Simulation summary

compound; space group; functional; formation energy [eV per atom]
Lu₂Cu(SO₄)₂(TeO₃)₂; P1̄; r2SCAN; -2.0
La₃Co₂B₂N₃; I4/mmm; r2SCAN; -1.1
GeCl₂; C2/c; r2SCAN+rVV10; -0.9
Sr₂Au₁₅Sn₂; R3̄m; r2SCAN; -0.3
Cs₂PoS₂; Cmc2₁; r2SCAN+rVV10; -1.0
Ca₃Zn(SeO₃)₄; I4₁/a; r2SCAN; -1.8
LiBeGaCl₄; P2₁/m; r2SCAN+rVV10; -1.5
Ni2(SeO3)F2; Pnma; r2SCAN+U; -1.6
Cu₇Ag; Cmmm; r2SCAN; 0.1
NaPdBr4; P21/c; r2SCAN+rVV10; -0.8
HfCoRhIn; F4̄3m; r2SCAN; -0.6
Zr₄Ta₃; P6/mmm; r2SCAN; 0.1
C₁₈H₃₀Br₂N₆O₈; P1̄; r2SCAN+rVV10; -0.4
Ba₂InGeTe₅; Cmc2₁; r2SCAN+rVV10; -1.0
Cs₂TeBr; Cmcm; r2SCAN+rVV10; -1.5
BiAt; C2/m; r2SCAN+rVV10; -0.2
ZrVO₄; P2₁/c; r2SCAN+U; -3.1
CaCoN₃; Pmma; r2SCAN; -0.4
Co2SbAs; Pmmn; r2SCAN; -0.1
La₃Cu₄P₄F₂; I4/mmm; r2SCAN; -1.7
K₃Sc₃HfTe₈; R3̄m; r2SCAN+rVV10; -1.4
Zr5Sn3O; P63/mcm; r2SCAN; -1.1
AlW4Se8; F-43m; r2SCAN; -0.6
Sr₂Cu₄AgAs₃; P4̄m2; r2SCAN; -0.5
Ba2PtAs2; C2/m; r2SCAN+rVV10; -1.2
Ca₂Ni₄GaSn₃; P4̄m2; r2SCAN; -0.4
TlNpO₃; P4/mbm; r2SCAN; -2.6
RuPd₂Al₃; P4/mmm; r2SCAN; -0.9
Pb2PuO5; C2/m; r2SCAN; -2.0
Nb₂Ni₃Ir₃; Pmmm; r2SCAN; -0.5
RaZrV₂O₈; P3̄m1; r2SCAN; -3.1
Ni₃PtAl₄; R3; r2SCAN; -0.8